Calculated properties

transition-state theory on PBEsol predicts that Rh/Rh(111), single adatom at a B-type step with alternating Rh and Cu edge atoms (remark: the same calculation in r2SCAN+rVV10 missed its lab check on barriers; the adatom is metastable, as it's lower once it enters or rearranges the surface; the added element's arrangement is assumed) has a ledge-diffusion hop rate per path along the step bottom at 25 °C of 43 s⁻¹, a ledge-diffusion hop rate per path along the step bottom at 100 °C of 5800 s⁻¹, a ledge-diffusion hop rate per path along the step bottom at 250 °C of 1.6e+06 s⁻¹ and a ledge-diffusion hop rate per path along the step bottom at 400 °C of 3.5e+07 s⁻¹.
transition-state theory on RPBE with r2SCAN+rVV10's prefactor predicts that an isolated Cu adatom at an Zn-alloyed A-type step edge on Cu(111) (Zn in alternate edge sites) (remark: the same calculation in r2SCAN+rVV10 missed its lab check on barriers; the added element's arrangement is assumed) has a ledge-diffusion hop rate per path along the step bottom at 25 °C of 4.3e+07 s⁻¹, a ledge-diffusion hop rate per path along the step bottom at 100 °C of 4.2e+08 s⁻¹, a ledge-diffusion hop rate per path along the step bottom at 250 °C of 5.8e+09 s⁻¹ and a ledge-diffusion hop rate per path along the step bottom at 400 °C of 2.5e+10 s⁻¹.
transition-state theory on RPBE with r2SCAN+rVV10's prefactor gives an Mo adatom at a close-packed step on Mo(110) with Si at alternate step-edge sites (remark: the same calculation in r2SCAN+rVV10 missed its lab check on barriers; the adatom is metastable, as it's lower once it enters or rearranges the surface; the added element's arrangement is assumed) a ledge-diffusion hop rate per path along the step bottom at 25 °C of 11 s⁻¹, a ledge-diffusion hop rate per path along the step bottom at 100 °C of 2100 s⁻¹, a ledge-diffusion hop rate per path along the step bottom at 250 °C of 870000 s⁻¹ and a ledge-diffusion hop rate per path along the step bottom at 400 °C of 2.4e+07 s⁻¹.